Calculated properties

At the r2SCAN+rVV10 with HSE06 band edges level, ZnPS3 on MoS2 (remark: this method failed a lab check: barrier for holes) shows a valence band offset (MoS$_2$ relative to ZnPS$_3$) of 0.560 eV.